Simulation summary

1. Si vacancy with added 4 H near the interface of SiO2 on Si0.75Ge0.25(110) strained to Si, 2.9 Å deep in Si0.75Ge0.25, measured from interface 1: r2SCAN meta-GGA (remark: one site in one model; this method missed its lab check) silicon-hydrogen bond length, charge state 0 1.474 Å, ωe of the Si-H stretch, charge state 0 2271 cm-1, anharmonic Si–H stretching frequency, charge state 0 2204 cm-1, harmonic ν̃(Si–D) for defect charge 0 1634 cm-1, anharmonic Si–D stretching-mode wavenumber (q = 0) 1599 cm-1
2. Pca2₁ Hf0.5Zr0.5O2 with 6.25% Sc on cation sites and 3.12% Cl on anion sites, no applied stress, one SQS realization with cell contents Hf15Zr15Sc2O62Cl2: HSE06 hybrid DFT (remark: not checked against measurements) VRH bulk modulus 191 GPa, Hill average of the shear modulus, μH 104 GPa
3. otherwise clean GaAs(001) with the β2(2×4) reconstruction, reaction PH2* + H* → PH* + H2(g) (elimination from an adsorbed fragment; the group's H leaves with the other site's H) at a threefold atom at the trench's edge and the dimer atom that it bears (Ga-PH2 and As-H), 2.55 nm² surface cell: r2SCAN+rVV10 (remark: not checked against measurements; the path's product lies well above the lowest) overall reaction energy, products separated 1.56 eV, energy of reaction to the adsorbed products (desorption not included) 1.49 eV, desorption energy of the gaseous product 0.07 eV
4. wurtzite GaN, F in an interstitial position paired with a Fe atom occupying a Ga lattice site (F(i)–Fe(Ga)), spin-polarized, total moment 3 μB at charge state +1 and 4 μB at charge state 0, not the lowest-energy structure but a metastable one at charge state +1: r2SCAN meta-GGA (remark: the same atoms are lower as another defect; the pair isn't bound at some charges; one charge would lose its carrier to a band; from an extrapolated curve; such values missed their lab check) relaxation energy in charge state +1, from the equilibrium geometry of charge state 0 0.21 eV, Huang–Rhys S of the final charge state +1 after a vertical transition at the geometry of charge state 0 3.9
5. monoclinic HfO2, Ti atom occupying a Hf lattice site paired with a Sn atom occupying a Hf lattice site (TiHf–SnHf), charge -1, spin 1/2, about C1 symmetry, nucleus: O with 1 Ti at 2.02 Å and 2 Hf at 2.03 to 2.09 Å, 2.02 Å from the atom with the most spin: r2SCAN on HSE06 geometries eQV_zz/h at the ¹⁷O nucleus -1.03 MHz, site spin magnetisation (Voronoi-cell integration) 0.010 electrons
6. amorphous In-Ga oxide (In:Ga = 1:5), O atom (bonded to 1 In and 2 Ga; 3.04 Å from the defect) (the lower in shift of 2 such) at an O vacancy holding one H (charge -1; as H on metal; the missing O was bonded to 1 In and 2 Ga; nearest metals Ga at 1.4 Å, Ga at 1.6 Å, In at 2.4 Å, Ga at 2.8 Å and Ga at 3.4 Å): r2SCAN meta-GGA (remark: not checked against measurements; a learned potential made the glass; metals trap two of the electrons, and in HSE06 such forms are almost never as stable as charge +1; without the cell's charged background, about 0.2 eV higher per unit of positive charge; with the core hole its sign may differ) O 1s XPS binding energy shift (initial-state approximation) referenced to the mean of all O sites in the defect-free film -0.15 eV, initial-state O 1s core-level binding energy shift relative to the same atom in the defect-free structure -0.14 eV
7. O interstitial near the amorphous HfO2/monolayer MoS2 interface, 0.1 Å into the monolayer MoS2 from interface 2, bonded to 3 Hf at charge +2, bonded to 3 Hf at charge -2: HSE06+D3(BJ) (remark: one site in one model; includes a wider rearrangement of the stack; the defect moves or rebonds away from this site; its depth differs with its charge; this method missed its lab check) U_eff = E(q+1) + E(q−1) − 2E(q) at q = 0 2.66 eV, U_eff = E(q+1) + E(q−1) − 2E(q) at q = -1 -1.64 eV
8. ordered Hf0.5Zr0.5O2 (No. 7), H in an interstitial position paired with a W atom occupying a Hf lattice site (H(i)–W(Hf)), spin-polarized, total moment 1 μB at charge state +2 and 2 μB at charge state +1, not the lowest-energy structure but a metastable one at charge state +1: HISS + one-dimensional multiphonon theory with HSE06 coupling (remark: the pair isn't bound at some charges; other routes probably dominate; such values missed their lab check badly, and real capture can be far faster) electron capture cross section by direct multiphonon emission at 300 K for the defect in charge state +2 1.4e-20 cm²
9. α-cristobalite SiO2(101) with 4.9 single silanols per nm², band of the rock of CH3 bonded to N (the 3rd highest in wavenumber of 4 such; 2 modes per cell) at the reacting site after the step Hf-O-H* + SiH(NMe2)3 → Hf-O-SiH(NMe2)2* + HNMe2 (earlier: HfCl4 binds at O-H and loses Cl as HCl, then H2O replaces the grafted group's Cl with OH, releasing HCl (three times)), 1.6 nm² cell: rev-vdW-DF2 (remark: such values missed their lab check in r2SCAN+rVV10; the product may have lower forms) harmonic vibrational frequency (intensity-weighted average) 1134 cm-1
10. LiF(100), ligand transfer F* + Ga(NMe2)3 → NMe2* + GaF(NMe2)2, which hands NMe2 to a top Li atom (originally bonded to 5 F), 1.18 nm² cell: RPBE//r2SCAN+rVV10 (remark: r2SCAN+rVV10 missed its lab check on barriers; a higher saddle may lie on the way; a lower path may exist; no saddle was found; the product has a lower form) Ea,overall (largest rise from any state to a later one, incl. desorption) 2.74 eV
11. O adlayer on θ-CuAl2(101) (Al/Cu termination), surface cell area 1.41 nm²: rev-vdW-DF2 (remark: not checked against measurements; lies above a mixture of thinner and denser layers in rev-vdW-DF2) E_f per adsorbate at 2.1 nm⁻² (average, referenced to O2(g)) -4.16 eV, E_f per adsorbate at 4.3 nm⁻² (average, referenced to O2(g)) -4.10 eV
12. amorphous 4:1:1 indium-gallium-zinc oxide, In atom (bonded to 5 O; 3.63 Å from the defect) at an O vacancy with one H 4.1 Å away (charge -1; as H on metal; the missing O was bonded to 3 In and 1 Ga; the metals nearest to the vacant site are In at 1.6 Å, In at 1.7 Å, In at 2.5 Å, In at 3.3 Å and In at 3.4 Å): LAK on r2SCAN geometries (remark: such values missed their lab check, which had only other elements; a learned potential made the glass; it may ionize in a larger cell; metals trap two of the electrons, and in HSE06 such forms are almost never as stable as charge +1) nuclear quadrupole interaction constant C_Q(¹¹⁵In) -178 MHz